[rev-vdW-DF2] CHOH on Ir(111) + 2.5 Me-amd/nm² precoverage, 1.61 nm² cell, Me-amd: N,N'-dimethylacetamidinate: net Bader charge of the adsorbate = -0.22 e, ΔΦ (after minus before adsorption) = 0.05 eV, highest-frequency harmonic mode of the adsorbate = 3230 cm⁻¹
[ωB97X-D3(BJ)] gas-phase reaction W((CH₃)₃CN)2(N(CH₃)₂)2 + N₂H₄ ⟶ W((CH₃)₃CNH)((CH₃)₃CN)(N(CH₃)₂)2(NH₂NH), an addition: ΔrS(298 K, 1 bar) = -197.0 J/(mol K), zero-point vibrational energy contribution to the heat of reaction = 8.2 kJ mol⁻¹
[r²SCAN on HSE06 geometries] gallium(III) nitride, Pd on the Ga site (PdGa), charge 0, spin 3/2, about C3v symmetry, nucleus: Pd with 4 N at 2.09 Å, part of the defect and with the most spin: atomic spin population (Voronoi partitioning) = 1.383 electrons
[r²SCAN-D4//ωB97X-D3(BJ)] gas-phase dissociation VCl3(OtBu) → VCl2(OtBu) + Cl (remark: not checked against measurements): bond dissociation energy (BDE) at 0 K = 3.54 eV
[r²SCAN+rVV10] orthorhombic (Pca2_1) ZrO₂(001) ferroelectric capacitor with W(110) electrodes at zero bias, 8-cation-layer film, bcc W coherently strained to the film, atomically sharp interfaces, monodomain, polarization referenced to cubic fluorite, top interface: −1/2 O and +1/2 F per outermost cation, polarization toward the top interface (remark: not checked against measurements): n-type Schottky barrier shift at the top interface with respect to the stoichiometric case = -0.38 eV
[PBEsol ΔSCF on HSE06 geometries] HfO₂ on SiO₂ (both amorphous), Hf atom (bonded to 1 H at 1.97 Å, 5 O at 1.98 to 2.36 Å and 1 Si at 2.79 Å; bonded to the added H; 1.3 Å into the amorphous HfO2 from the interface) at an O vacancy with added H (charge -1; 1.6 Å into the amorphous HfO2 from the interface) in a stack (remark: atoms' shifts narrowly missed their lab check; one small model of the interface; includes a wider rearrangement of the stack; atoms move off their sites; the frozen core made Hf's shifts 21% too large in test molecules): ΔBE (Hf 4f, same atom, with defect minus without) = -0.62 eV, Hf 4f core-level shift in the initial-state approximation, with respect to the same atom in the absence of the defect = -0.31 eV, core-hole screening contribution to the Hf 4f shift with respect to the same atom in the absence of the defect = -0.31 eV
[optB88-vdW//rev-vdW-DF2] SiH₂F₂* → SiHF₂* + H* on Si-terminated HfSi(210) (b < c < a) (remark: not checked against measurements): ΔE of reaction with adsorbates at infinite separation = 0.25 eV
[r²SCAN+rVV10 on rescaled r²SCAN geometries] platinum dialuminide (space group Fm3̄m, #225), one Cl atom captured by the Pt monovacancy, Cl at a site neighboring 8 Al (remark: not checked against measurements; the lowest interstitial has a host atom off its site, which may take a high barrier to reach; in the undisturbed crystal it would dissolve less, bind to vacancies much more strongly and perhaps move faster): binding energy of interstitial chlorine to the vacancy excluding ZPE (positive for attraction) = 2.14 eV, zero-point-corrected vacancy binding energy E_bind of interstitial Cl (ZPE from r2SCAN, positive when binding is favorable) = 2.14 eV
[r2SCAN meta-GGA] Sn substituting for Si at the (211) twin boundary in C11b WSi2, most stable site, one solute atom per 0.85 nm²: shortest Sn–Si interatomic distance involving the solute = 2.63 angstrom, shortest Sn–W interatomic distance involving the solute = 2.76 angstrom, Bader charge of the tin solute = 0.33 e, Voronoi cell volume of the Sn solute = 16.4 Å3
[PBE0-D3(BJ)//ωB97X-D3(BJ)] gas-phase dissociative electron attachment e⁻ + Hf(OMe)4(py) → Hf(OMe)3(py) + OCH3⁻, py: pyridine (remark: not checked against measurements): minimum energy thermochemically required for the reaction at 0 K = 2.66 eV
[r2SCAN meta-GGA] chlorine-doped GaAs (F-43m) with a dopant concentration of 6.9×10²⁰ atoms/cm³ (3.12% of the arsenic replaced), periodic array of neutral dopants, at the undoped r2SCAN lattice, second-lowest competing form, site symmetry -43m (remark: not checked against measurements): energy relative to the favored configuration with site symmetry mm2 = 0.53 eV, avg. NN bond length at the Cl atom = 2.649 angstrom, Cl displacement from the substitutional site = 0.00 angstrom
[HSE06 on r²SCAN geometries] amorphous ternary oxide containing indium and zinc in a mole ratio of 5 to 1, In atom (bonded to 5 O at 2.02 to 2.22 Å), pristine, quenched model 7 (remark: such values missed their lab check, which had only other elements; a learned potential made the glass): ¹¹⁵In quadrupolar coupling constant C_Q = 263 MHz
[TASK on r²SCAN geometries] β-Ga₂O₃ (C2/m) containing S_O defects at 6.3×10²⁰ cm⁻³ (1.11% of all O sites), neutral dopants in periodic images, 3 Ga neighbours, 1 tetrahedral, cell of undoped host at r2SCAN, no SOC (remark: not checked against measurements): calculated mean energy of the in-gap impurity band above the valence band maximum = 0.38 eV, calculated bottom of the impurity band in the band gap, measured from the valence band maximum = 0.25 eV, calculated upper edge of the dopant-induced band in the gap with respect to the valence-band maximum = 0.52 eV, in-gap impurity band (IB) occupancy = 100 %, S character of the in-gap impurity band = 31 %, contribution of the atoms neighboring S to the in-gap impurity band = 6 %
[r²SCAN-D4/SMD//B3LYP-D4] rupture of the Si–O bond of Si(NH₂)₃-OSiH₃ (a model cluster for silicon oxynitride) by a water molecule with the aid of NH₃ in aqueous solution, 3 additional explicit H₂O, etchant at 1 mol L⁻¹, associative reaction path (remark: this method missed its lab check): G(reactant complex) − G(separated reactants) at 25 °C = 13.9 kJ mol⁻¹, Gibbs free energy of the first transition state (Si-O bond formation and H transfer) relative to the separated reactants at 25 °C = 34.2 kJ mol⁻¹, Gibbs free energy of the first intermediate (adduct) relative to the separated reactants at 25 °C = 35.7 kJ mol⁻¹, G_rel of intermediate 2 (adduct, 25 °C, reference: reactants at infinite separation) = -14.4 kJ mol⁻¹, free energy at 25 °C of the third activated complex (cleavage of the Si-O bond) with the separated reactants taken as zero = 51.1 kJ mol⁻¹, ΔG(separated reactants → product complex) at 25 °C = -29.3 kJ mol⁻¹
[r²SCAN ΔSCF on r²SCAN+rVV10 geometries] bare β-Si3N4(0001), surface Si atom (bonded to 3 N, and to N of the adsorbate; 0.2 Å below the adsorbate-free surface's top heavy atom; one of 2 alike) beside intact adsorbed HfCp(NMe2)3, coverage 0.67 per nm² (remark: its lab check passed, but had no case like this; the surface is metastable, as it has a lower form; partly dissociated, with a bond stretched by over 18%; at best metastable, as a reacted form is lower): EB(Si 2p3/2) (adsorbate-free surface E_vac = 0, calibrated to one experimental line) = 106.96 eV, Si 2p3/2 core-level shift with respect to the substrate line = 0.15 eV, initial-state contribution to the substrate-referenced silicon 2p3/2 binding-energy shift = 0.23 eV, relaxation contribution to the Si 2p3/2 chemical shift with respect to the substrate peak = -0.08 eV
[DD-r²SCAN] MgO (space group Fm-3m), Na on Mg's site next to Ti on Mg's site, in its lowest form at each charge (remark: the supercell may bias an open shell's anisotropy; not checked against measurements): lowest eigenvalue of the elastic dipole tensor in charge state -1, with the Fermi level at the VBM (positive for lattice expansion) = 9.3 eV, middle principal elastic dipole moment at charge -1, Fermi level at VBM (sign convention: positive expands the crystal) = 9.9 eV, most positive principal value of the elastic dipole tensor for charge state -1, Fermi level pinned at the VBM (positive for an expansive defect) = 12.0 eV
[GGA-PBEsol] cobalt aluminide (space group Pm3̄m, #221), freestanding 1.47-nm-diameter nanowire oriented along the [111] direction, Al₃₇Co₃₇ per period, 74 atoms in total (remark: functionals differ widely on its moments): Fermi-level DOS per atom = 0.519 states/(eV atom)
[DD-PBE0 on HSE06 geometries] zinc(II) oxide, pair made of S on the O site and Cu on the Zn site (SO–CuZn), q = +1, S = 1, approx. Cs point group: N↑ − N↓ summed over all Cu atoms = 0.88 electrons, N↑ − N↓ summed over all O atoms = 0.68 electrons, N↑ − N↓ summed over all S atoms = 0.38 electrons, N↑ − N↓ summed over all Zn atoms = 0.06 electrons
[r²SCAN+rVV10] ZrO₂(100) thin-film capacitor (tetragonal P42/nmc phase, Ir(110) electrodes, short-circuited), 8-cation-plane film at the polar phase's lattice, pseudocubic indices, 4-fold axis in-plane ∥ the polar phase's long axis, fcc Ir strained to fit the film, abrupt single-domain (remark: not checked against measurements): magnitude of the film's internal electric field along the surface normal = 0.4 MV/cm
[B3LYP-D4/C-PCM] third intermediate in the aqueous cleavage of the Ge-O bond of GeF3-OSi(OH)3 (a cluster model of a silicate of Ge) by water, 3 further explicit waters, in pure water, associative path; at this point: adduct: distance between the central Ge and the leaving O = 2.020 angstrom
[r²SCAN+rVV10//rev-vdW-DF2] adsorbed NH₂NH on Mo(321) (cyclopentadienyl precoverage 2.4 nm⁻²), cell cross-section 1.67 nm^2 (remark: the same calculation in rev-vdW-DF2 missed its lab check on clean surfaces; the layer has a lower arrangement that the search missed; the clean surface's cell may differ in width): ΔE_ads relative to the clean surface (positive = weaker adsorption) = 0.59 eV
[r²SCAN+rVV10] Br-covered ZrN(100) at a coverage of 14.3 Br atoms/nm², starting from the clean surface, removal of one surface atom as Zr(g), 0.84 nm^2 surface supercell (remark: not checked against measurements; a rebuilt layer, which a real surface needn't reach; an upper bound; its electronic state is in doubt; may include the layer's own relaxation): lowest removal energy found among the sites, with any ligands supplied by the surface = 14.44 eV
[ωB97M-V//ωB97X-D3(BJ)] product complex of the gas-phase ligand exchange Ru(acac)2(CO)2 + Al(CH3)3 → Ru(acac)(CH3)(CO)2 + Al(acac)(CH3)2, singlet; acac: acetylacetonate (remark: not checked against measurements): enthalpy minus the summed enthalpies of the isolated reactants, all at 298 K = -169.2 kJ mol⁻¹
[r2SCAN meta-GGA] amorphous mixed oxide of indium, gallium and zinc in the atomic proportions 3:2:1, O atom (bonded to 4 In; 3.46 Å from the defect) at an O vacancy (charge +2; the missing O was bonded to 4 In; nearest metals In at 2.2 Å, In at 2.4 Å, In at 2.5 Å, In at 2.5 Å and In at 3.0 Å) (remark: such values missed their lab check; a learned potential made the glass): C_Q(¹⁷O) = -2.38 MHz, electric field gradient asymmetry parameter = 0.77
[HSE06 on r²SCAN geometries] amorphous ternary oxide containing indium and zinc in a mole ratio of 2 to 1, O atom (bonded to 2 In and 2 Zn; 3.15 Å from the defect) at an O vacancy (charge 0; the missing O was bonded to 3 In; nearest metals In at 1.3 Å, In at 1.7 Å, In at 3.4 Å, Zn at 3.5 Å and In at 3.5 Å) (remark: such values missed their lab check; a learned potential made the glass; the structure isn't a minimum in HSE06; it may ionize in a larger cell; includes a lasting rearrangement of the glass): C_Q(¹⁷O) = 2.45 MHz
[HISS] quartz (silicon dioxide) (space group P3₂21, #154), pair made of Ge on the Si site and B on the Si site (GeSi–BSi), total spin moment of 2 μB in the +1 charge state and 1 μB in the 0 charge state, with a metastable structure in the 0 charge state (remark: one vibration describes it poorly; from an extrapolated curve; such values missed their lab check): Huang–Rhys factor in charge state +1, starting from the geometry of charge state 0 = 17
[r²SCAN+rVV10 on rescaled r²SCAN geometries] ditantalum nitride (space group P3̄1m, #162), one He atom captured by the Ta monovacancy, He with 3 N in its coordination shell, energy to create the vacancy included, uptake from He gas, Ta removed to a pure Ta reservoir (remark: not checked against measurements): solution energy without ZPE correction = 3.63 eV, dissolution energy with r2SCAN zero-point correction = 3.73 eV
[HSE06 ΔSCF on r²SCAN+rVV10 geometries] fluorinated (1̄11) surface of monoclinic HfO₂ with 18.3 F atoms per nm², Mo atom (bonded to O and 4 Cl, and to F of the surface) of intact adsorbed MoOCl4, adsorbate coverage of 0.76 per nm² (remark: its lab check passed, but had no case like this; the surface is metastable, as it has a lower form; its calibration, in a metal, may not carry over; functionals disagree widely; less sure for a transition metal in a compound): EB(Mo 3d5/2) (adsorbate-free surface E_vac = 0, calibrated to one experimental line) = 239.86 eV
[PBEsol on HSE06 geometries] silicon, pair made of a Te substitutional and a Sn substitutional (TeSi–SnSi), charge +1, spin 1/2, about C3v symmetry, nucleus: Si with 4 Si at 2.35 to 2.36 Å, 4.47 Å from the atom with the most spin, mean of 3 alike (remark: probably depends on the cell's size; the isotropic part lacks core polarization): isotropic hyperfine constant a(²⁹Si) = -19.6 MHz, ²⁹Si anisotropic hyperfine parameter b (with A∥ = a + 2b) = 0.07 MHz
[r²SCAN + transition-state theory] Cl on O's site in amorphous Ga-Zn oxide (Ga:Zn = 1:1), mean over sites (remark: a learned potential made the glass; not checked against measurements; a lower hop is often missed; one hop doesn't show how mobile it is): log10 of the lowest-barrier Cl jump rate, s⁻¹, charge state +1, T = 100 °C = -6.8, log10 of the lowest-barrier Cl jump rate, s⁻¹, charge state +1, T = 250 °C = -1.0, log10 of the lowest-barrier Cl jump rate, s⁻¹, charge state +1, T = 400 °C = 2.1
[rev-vdW-DF2] interstitial P in the W(100) subsurface, P: 1.2 at./nm², strongest-binding site 2.15–4.3 Å deep (remark: this method missed its lab check on pure metals; metastable, as a structure with a displaced host atom lies over 1 eV lower): energy change on absorbing one phosphorus atom from PH₃ gas, leaving 3/2 H₂ in the gas phase (negative if energy is released) = 4.69 eV, relative energy vs. surface P = 8.16 eV
[PBEsol on HSE06 geometries] indium(III) phosphide, pair made of an In-site vacancy and N on the P site (VIn–NP), charge -2, spin 1/2, about Cs symmetry, nucleus: P with 3 In at 2.52 to 2.53 Å, 3.99 Å from the atom with the most spin, mean of 2 alike: atomic spin population (Voronoi partitioning) = 0.035 electrons